Simulation summary

When Cu₂Pt [P3̄m1] is calculated with HSEsol, the calculated band gap is 0.0 eV.
We ran GW (G0W0@HSE06) on ordered Mg₀.₂₅Zn₀.₇₅Se [P4̄3m] and found that its calculated band gap is 3.2 eV.
When Ti3Ni2Zn [P4/mmm] is calculated with rVV10, the calculated band gap is 0.0 eV.
When La₃TiAl₂O₉ [P3̄m1] (-3% biaxial strain parallel to (112̄0)) is calculated with PBEsol+DMFT, the calculated band gap is 0.0 eV.
When WC-type molybdenum monocarbide is calculated with BEEF-vdW, the calculated band gap is 0.0 eV. Measurements on MoC (phase not stated) find a band gap of 0 eV (a metal, no gap).
We ran revTPSS on Mg₃Sn₃Se₂Te₄ [C2/m] (+3% axial strain in the [001] direction) and found that its calculated band gap is 0.2 eV.
When Ag2ZnSiSSe3 [Cm] is calculated with HSE06 hybrid DFT, the calculated band gap is 1.6 eV.
When IrCo₂RuSi₄ [Pmmm] (pressurized to 15 GPa) is calculated with MVS, the calculated band gap is 0.0 eV.